Within PBEsol, the band of the O-H stretch of weakly hydrogen-bonded OH bonded to Si (the lower in wavenumber of 2 such; 2 modes per cell) at the reacting site after the step O-SiMe3* + AlCl3 → O-AlCl2* + SiMe3Cl (earlier: SiMe3(NMe2) binds at O-H and loses NMe2 as HNMe2) on α-cristobalite SiO<sub>2</sub>(101) surface with 4.9 single silanol groups per nm² (1.6 nm² cell) (remark: such values missed their lab check in r2SCAN+rVV10; the product may have lower forms) is found to have a harmonic band position averaged over modes with intensities as weights of 3469 cm⁻¹.